DFT results

crystal; symmetry; method; resistivity times mean free path along worst axis [×10⁻¹⁶ Ω m²]
In3Ga8Sn; P3m1; r2SCAN; 10.0